At the PBEsol on HSE06 geometries level, Sc on Hf's site in HfO2 in Pca21 (charge 0, spin 1/2, about C1 symmetry, nucleus: O with 3 Hf at 2.03 to 2.21 Å, 2.59 Å from the atom with the most spin) (remark: a lower, rearranged state exists; the electron may be partly the host's own) shows an isotropic ¹⁷O hyperfine coupling a of -8.61 MHz, an axial ¹⁷O hyperfine coupling b (A∥ = a + 2b) of -18.2 MHz, a quadrupole coupling eQVzz/h of ¹⁷O of 1.81 MHz and a net spin on the atom (in its Voronoi cell) of 0.116 electrons.
At the PBEsol on HSE06 geometries level, Al on Si's site next to B on Si's site in HfSiO4 in I41/amd (charge -1, spin 1/2, about Cs symmetry, nucleus: O with 1 B at 1.45 Å and 2 Hf at 2.13 to 2.25 Å, 2.5 Å from the atom with the most spin, mean of 2 alike) shows an isotropic ¹⁷O hyperfine coupling a of -3.04 MHz, an axial ¹⁷O hyperfine coupling b (A∥ = a + 2b) of -15.1 MHz, a quadrupole coupling eQVzz/h of ¹⁷O of -3.03 MHz and a net spin on the atom (in its Voronoi cell) of 0.097 electrons.
At the HSE06 hybrid DFT level, Ag on Hf's site in HfZrO4 in Pc (polar orthorhombic phase, Hf and Zr in alternate (001) planes, charge -2, spin 1/2, about C1 symmetry, nucleus: O with 2 Zr at 2.11 to 2.29 Å and 2 Hf at 2.15 to 2.24 Å, 4.5 Å from the atom with the most spin) shows an isotropic ¹⁷O hyperfine coupling a of -3.70 MHz, an axial ¹⁷O hyperfine coupling b (A∥ = a + 2b) of -1.84 MHz, a quadrupole coupling eQVzz/h of ¹⁷O of -1.53 MHz, a field-gradient asymmetry η of 0.27, a net spin on the atom (in its Voronoi cell) of 0.010 electrons and a net p spin on the atom (in its PAW sphere) of 0.009 electrons.
At the PBEsol on HSE06 geometries level, In on Ga's site next to Li on Ga's site in β-Ga2O3 in C2/m (charge -1, spin 1/2, on the Ga site with 4 O at a mean 1.84 Å and the Ga site with 6 O at a mean 2.00 Å, about C1 symmetry, nucleus: O with 1 Ga at 1.98 Å, 1 Li at 2.00 Å and 1 In at 2.17 Å, with the most spin) shows an isotropic ¹⁷O hyperfine coupling a of -20.7 MHz, an axial ¹⁷O hyperfine coupling b (A∥ = a + 2b) of -88.0 MHz, a quadrupole coupling eQVzz/h of ¹⁷O of -7.88 MHz and a net spin on the atom (in its Voronoi cell) of 0.610 electrons.
According to HSE06 hybrid DFT, the (As_Si + Ga_Si) complex in alpha-quartz SiO2 (charge +1, spin 1/2, about C1 symmetry, nucleus: O with 2 Si at 1.59 to 1.64 Å, 2.54 Å from the atom with the most spin) (remark: HSE06, which gave the structure, may spread the hole too far) has an isotropic ¹⁷O hyperfine coupling a of -2.72 MHz, an axial ¹⁷O hyperfine coupling b (A∥ = a + 2b) of -10.7 MHz, a quadrupole coupling eQVzz/h of ¹⁷O of -5.08 MHz, a field-gradient asymmetry η of 0.37, a net spin on the atom (in its Voronoi cell) of 0.057 electrons and a net s spin on the atom (in its PAW sphere) of 0.001 electrons.
According to DD-PBE0 on HSE06 geometries, the (Si_Al + V_O) complex in theta-Al2O3 in C2/m (charge 0, spin 1/2, on the Al site with 4 O at a mean 1.77 Å and the O site with 3 Al at a mean 1.79 Å, about C1 symmetry, nucleus: O with 3 Al at 1.75 to 1.88 Å, 1.87 Å from the atom with the most spin) has an isotropic ¹⁷O hyperfine coupling a of -46.1 MHz, an axial ¹⁷O hyperfine coupling b (A∥ = a + 2b) of -6.94 MHz, a quadrupole coupling eQVzz/h of ¹⁷O of 2.73 MHz and a net spin on the atom (in its Voronoi cell) of 0.054 electrons.
According to r²SCAN on HSE06 geometries, the (Al_Zr + La_Zr) complex in baddeleyite (ZrO2) (charge -1, spin 1/2, about C1 symmetry, nucleus: O with 1 O at 2.12 Å and 3 Zr at 2.13 to 2.17 Å, 2.12 Å from the atom with the most spin) (remark: this charge is never the stable one; in a test radical the isotropic part was over 25% off the all-electron value) has an isotropic ¹⁷O hyperfine coupling a of -93.7 MHz and an axial ¹⁷O hyperfine coupling b (A∥ = a + 2b) of -74.7 MHz.
According to DD-PBE0 on HSE06 geometries, Ru on Zn's site in wurtzite ZnO in P63mc (charge 0, spin 2, about Cs symmetry, nucleus: O with 4 Zn at 1.98 to 1.99 Å, 3.11 Å from the atom with the most spin) has an isotropic ¹⁷O hyperfine coupling a of -4.59 MHz, an axial ¹⁷O hyperfine coupling b (A∥ = a + 2b) of -0.82 MHz, a quadrupole coupling eQVzz/h of ¹⁷O of -0.22 MHz and a net spin on the atom (in its Voronoi cell) of 0.021 electrons.
At the PBEsol on HSE06 geometries level, the (Li_Mg + V_Mg) complex in MgO in Fm-3m (charge -1, spin 1, about C2v symmetry, nucleus: O with 5 Mg at 1.99 to 2.06 Å, 3.04 Å from the atom with the most spin, mean of 2 alike) shows an isotropic ¹⁷O hyperfine coupling a of -0.79 MHz, an axial ¹⁷O hyperfine coupling b (A∥ = a + 2b) of -3.23 MHz, a quadrupole coupling eQVzz/h of ¹⁷O of 1.15 MHz and a net spin on the atom (in its Voronoi cell) of 0.044 electrons.
At the PBEsol on HSE06 geometries level, the Os_Ge defect in rutile GeO2 in P4_2/mnm (charge +1, spin 3/2, about D2h symmetry, nucleus: O with 3 Ge at 1.88 to 1.90 Å, 3.92 Å from the atom with the most spin, mean of 8 alike) (remark: the ground state is unsure; not a gapped ground state in this method) shows an isotropic ¹⁷O hyperfine coupling a of -0.88 MHz, an axial ¹⁷O hyperfine coupling b (A∥ = a + 2b) of -0.41 MHz, a quadrupole coupling eQVzz/h of ¹⁷O of 7.77 MHz and a net spin on the atom (in its Voronoi cell) of 0.005 electrons.
According to DD-PBE0 on HSE06 geometries, F on O's site next to N on O's site in anatase TiO2 in I41/amd (charge +1, spin 1/2, about Cs symmetry, nucleus: O with 3 Ti at 1.92 to 2.00 Å, 3.05 Å from the atom with the most spin, mean of 2 alike) (remark: this charge is never the stable one) has an isotropic ¹⁷O hyperfine coupling a of -2.20 MHz, an axial ¹⁷O hyperfine coupling b (A∥ = a + 2b) of -2.33 MHz, a quadrupole coupling eQVzz/h of ¹⁷O of 1.16 MHz and a net spin on the atom (in its Voronoi cell) of 0.014 electrons.
At the HSE06 hybrid DFT level, a vanadium-for-La substitution in A-La2O3 (charge +1, spin 1/2, about Cs symmetry, nucleus: O with 1 V at 1.86 Å and 3 La at 2.56 to 2.62 Å, 1.86 Å from the atom with the most spin) shows an isotropic ¹⁷O hyperfine coupling a of -0.50 MHz, an axial ¹⁷O hyperfine coupling b (A∥ = a + 2b) of -9.42 MHz, a quadrupole coupling eQVzz/h of ¹⁷O of -1.81 MHz, a field-gradient asymmetry η of 0.88, a net spin on the atom (in its Voronoi cell) of 0.042 electrons and a net p spin on the atom (in its PAW sphere) of 0.024 electrons.
According to PBEsol on HSE06 geometries, the (F_O + Mg_Ti) complex in tetragonal SrTiO3 in I4/mcm (charge 0, spin 1/2, on the O site with 4 Sr and 2 Ti at a mean 2.49 Å, about C1 symmetry, nucleus: O with 1 Ti at 2.02 Å, 1 Mg at 2.04 Å and 3 Sr at 2.72 to 2.83 Å, with the most spin) (remark: this charge is never the stable one; some of the distortion may be the host's own) has an isotropic ¹⁷O hyperfine coupling a of -15.1 MHz, an axial ¹⁷O hyperfine coupling b (A∥ = a + 2b) of -62.0 MHz, a quadrupole coupling eQVzz/h of ¹⁷O of -6.89 MHz and a net spin on the atom (in its Voronoi cell) of 0.427 electrons.
At the HSE06 hybrid DFT level, the Zr_Y defect in cubic Y2O3 in Ia-3 (charge 0, spin 1/2, on the Y site with 6 O at a mean 2.28 Å, about C3 symmetry, nucleus: O with 4 Y at 2.25 to 2.32 Å, 5.75 Å from the atom with the most spin, mean of 3 alike) shows an isotropic ¹⁷O hyperfine coupling a of -2.20 MHz, an axial ¹⁷O hyperfine coupling b (A∥ = a + 2b) of -0.25 MHz, a quadrupole coupling eQVzz/h of ¹⁷O of -1.01 MHz, a field-gradient asymmetry η of 0.38, a net spin on the atom (in its Voronoi cell) of 0.002 electrons and a net p spin on the atom (in its PAW sphere) of 0.001 electrons.